First-principles data

Calculations on the reaction O-H* + O-GeCl3* → (O)2GeCl2* + HCl (later ligand exchange; following O-H* + GeCl4 → O-GeCl3* + HCl; the grafted Ge is bonded to one O of the surface) on amorphous SiO2 with 4.1 OH/nm² (surface supercell of 1.45 nm²) with transition-state theory on ωB97M-V//r2SCAN+rVV10 with a CCSD(T) cluster correction (remark: r2SCAN+rVV10 missed its lab check on barriers; a higher saddle may lie on the way; one patch of a glass that a learned potential made) yield a log k (base 10, s⁻¹), 100 °C of -5.7, a log k (base 10, s⁻¹), 200 °C of -1.9, a log k (base 10, s⁻¹), 300 °C of 0.5 and a log k (base 10, s⁻¹), 400 °C of 2.3.